At the r2SCAN level, the point defect Tiᵢ in wurtzite ZnO (No. 186) (remark: the spin is unsure; a lower state may be missing) shows a unpaired electrons (charge +4) of 0.0 and a unpaired electrons (charge +3) of 1.

At the r2SCAN level, the point defect Mn_Al in wurtzite AlN (No. 186) shows a unpaired electrons (charge +2) of 2, a unpaired electrons (charge +1) of 3, a unpaired electrons (charge 0) of 4, a unpaired electrons (charge -1) of 5, a local moment on the Mn atom (charge +2, in its PAW sphere) of 1.97 μB and a local moment on the Mn atom (charge +1, in its PAW sphere) of 2.81 μB.

At the r2SCAN level, the point defect N_O in HfZrO₄ (No. 4) (ordered alloy, Wyckoff position 2a, neighbors: 2 Zr + 1 Hf + 1 O, mean distance 2.21 Å) shows a unpaired electrons (charge -1) of 0.0, a local moment on the N atom (charge +4, in its PAW sphere) of 0.38 μB, a local moment on the N atom (charge +2, in its PAW sphere) of 0.52 μB and a local moment on the N atom (charge 0, in its PAW sphere) of 0.54 μB.

At the r2SCAN+rVV10 level, the point defect Pᵢ in GeAsSe (No. 52) (remark: the spin is unsure; a lower state may be missing) shows a unpaired electrons (charge +1) of 0.0, a unpaired electrons (charge 0) of 1, a unpaired electrons (charge -1) of 0.0 and a local moment on the P atom (charge 0, in its PAW sphere) of 0.00 μB.

At the r2SCAN level, the point defect Ruᵢ in 3C-SiC (No. 216) (remark: a lower state may be missing; the spin is unsure) shows a unpaired electrons (charge +2) of 0.0, a unpaired electrons (charge +1) of 1 and a local moment on the Ru atom (charge +1, in its PAW sphere) of 0.12 μB.

At the r2SCAN level, the point defect As_Zn in zincblende ZnSe shows a unpaired electrons (charge +2) of 1, a unpaired electrons (charge +1) of 0.0, a unpaired electrons (charge 0) of 1, a unpaired electrons (charge -1) of 0.0, a local moment on the As atom (charge +2, in its PAW sphere) of 0.07 μB and a local moment on the As atom (charge 0, in its PAW sphere) of 0.35 μB.

At the r2SCAN+rVV10 level, the point defect Hf_Al in AlSb (No. 216) (remark: the spin is unsure) shows a unpaired electrons (charge +1) of 0.0, a unpaired electrons (charge 0) of 1, a unpaired electrons (charge -1) of 2 and a local moment on the Hf atom (charge -1, in its PAW sphere) of 0.81 μB.

At the r2SCAN+rVV10 level, the point defect Cr_Mo in 3R-MoS₂ shows a unpaired electrons (charge 0) of 0.0, a unpaired electrons (charge -1) of 1 and a local moment on the Cr atom (charge -1, in its PAW sphere) of 1.47 μB.

According to r2SCAN, the point defect Cl_N in GaAl₇N₈ (No. 8) (chemically ordered alloy, 4b position with a first shell of 3 Al and 1 Ga at a mean radius of 1.90 Å) has a unpaired electrons (charge +1) of 1 and a local moment on the Cl atom (charge +1, in its PAW sphere) of 0.00 μB.

According to r2SCAN+rVV10, the point defect Moᵢ in zincblende GaSb (remark: the spin is unsure; a lower state may be missing) has a unpaired electrons (charge +1) of 1, a unpaired electrons (charge 0) of 0.0 and a local moment on the Mo atom (charge +1, in its PAW sphere) of 0.73 μB.

According to r2SCAN, As on Y's site in YAG (Y3Al5O12) (Ia-3d) has a unpaired electrons (charge +2) of 0.0, a unpaired electrons (charge +1) of 1, a unpaired electrons (charge 0) of 0.0 and a local moment on the As atom (charge +1, in its PAW sphere) of 0.23 μB.

At the r2SCAN level, C on Sc's site in ScAl7N8 (Cm) (an ordered alloy) shows a unpaired electrons (charge +1) of 0.0, a unpaired electrons (charge 0) of 1, a unpaired electrons (charge -1) of 0.0 and a local moment on the C atom (charge 0, in its PAW sphere) of 0.45 μB.

According to r2SCAN, the point defect Cᵢ in cubic Y₂O₃ (No. 206) (remark: the spin is unsure; a lower state may be missing) has a unpaired electrons (charge +4) of 0.0, a unpaired electrons (charge +3) of 1, a unpaired electrons (charge +2) of 0.0, a unpaired electrons (charge +1) of 1, a unpaired electrons (charge 0) of 2 and a unpaired electrons (charge -1) of 1.

At the r2SCAN level, the point defect Ru_Cd in zincblende CdS (remark: the spin is unsure) shows a unpaired electrons (charge +2) of 0.0, a unpaired electrons (charge +1) of 1 and a local moment on the Ru atom (charge +1, in its PAW sphere) of 0.67 μB.

According to r2SCAN, the point defect B_W in WO₃ (No. 14) has a unpaired electrons (charge +3) of 0.0, a unpaired electrons (charge +2) of 1, a unpaired electrons (charge +1) of 0.0 and a unpaired electrons (charge -3) of 0.0.

At the r2SCAN+rVV10 level, a Re-on-Sn substitution in romarchite (tin(II) oxide) (remark: the spin is unsure) shows a unpaired electrons (charge 0) of 3 and a local moment on the Re atom (charge 0, in its PAW sphere) of 2.46 μB.

At the r2SCAN level, the point defect La_Sc in C-type Sc₂O₃ (Wyckoff 8a site, 6-fold coordinated by O, mean neighbour distance 2.12 Å) shows a unpaired electrons (charge +1) of 1 and a unpaired electrons (charge 0) of 0.0.

According to r2SCAN, the point defect Mo_Y in rhombohedral YOF (remark: the spin is unsure) has a unpaired electrons (charge -3) of 2, a local moment on the Mo atom (charge +2, in its PAW sphere) of 0.83 μB, a local moment on the Mo atom (charge +1, in its PAW sphere) of 1.70 μB, a local moment on the Mo atom (charge 0, in its PAW sphere) of 2.54 μB, a local moment on the Mo atom (charge -1, in its PAW sphere) of 3.17 μB and a local moment on the Mo atom (charge -2, in its PAW sphere) of 2.54 μB.

According to r2SCAN, Si on Be's site in wurtzite BeO (P63mc) has a unpaired electrons (charge +2) of 0.0, a unpaired electrons (charge 0) of 0.0, a unpaired electrons (charge -2) of 0.0, a unpaired electrons (charge -3) of 1, a unpaired electrons (charge -4) of 0.0 and a local moment on the Si atom (charge -3, in its PAW sphere) of 0.27 μB.

According to r2SCAN, Cu on Ge's site in GeSi3 (P-4m2) (an ordered alloy) (remark: the spin is unsure) has a unpaired electrons (charge 0) of 1, a unpaired electrons (charge -1) of 0.0, a unpaired electrons (charge -2) of 1, a local moment on the Cu atom (charge 0, in its PAW sphere) of 0.13 μB and a local moment on the Cu atom (charge -2, in its PAW sphere) of 0.13 μB.

According to r2SCAN, the point defect Ru_B in Al₇BN₈ (No. 8) (atomically ordered alloy) (remark: the spin is unsure) has a unpaired electrons (charge +3) of 2, a unpaired electrons (charge +2) of 1, a unpaired electrons (charge +1) of 0.0, a unpaired electrons (charge 0) of 1, a unpaired electrons (charge -1) of 2 and a unpaired electrons (charge -2) of 3.

According to r2SCAN, the point defect Mg_Al in zincblende AlAs has a unpaired electrons (charge 0) of 1 and a unpaired electrons (charge -1) of 0.0.

According to r2SCAN, the point defect As_Cu in Cu₂O (No. 224) (remark: the spin is unsure) has a unpaired electrons (charge +1) of 1, a unpaired electrons (charge 0) of 2, a unpaired electrons (charge -1) of 1, a unpaired electrons (charge -2) of 0.0, a local moment on the As atom (charge +1, in its PAW sphere) of 0.21 μB and a local moment on the As atom (charge 0, in its PAW sphere) of 0.41 μB.

According to r2SCAN+rVV10, the point defect Auᵢ in 2H-WS₂ (No. 194) (remark: the spin is unsure; a lower state may be missing) has a unpaired electrons (charge +1) of 0.0, a unpaired electrons (charge 0) of 1, a unpaired electrons (charge -1) of 0.0 and a local moment on the Au atom (charge 0, in its PAW sphere) of 0.13 μB.